Computed values

Q: What does PBEsol on r²SCAN geometries give for the twin lamella three spacings thick on (111) in BP (F4̄3m) (both interfaces combined) (remark: not checked against measurements)?
A: The fault energy per unit area is -0.5 mJ/m².

Q: What does LDA on r²SCAN geometries give for the I3 (T2) stacking fault on (0001) in SiC (P63mc) (remark: not checked against measurements)?
A: The fault energy per unit area is -53.3 mJ/m².

Task: estimate the DFT-r2SCAN result for the intrinsic stacking fault on (111) in CdSe (F4̄3m).
Answer: fault energy per unit area -1.1 mJ/m² and unrelaxed fault energy -1.0 mJ/m²

Q: What does PBEsol on r²SCAN geometries give for the complex stacking fault on (111) in TaIr₃ (Pm3̄m) (rigid-body shift (1/6)[112̄]) (remark: the same calculation in r2SCAN missed its lab check)?
A: The fault energy per unit area is 834 mJ/m².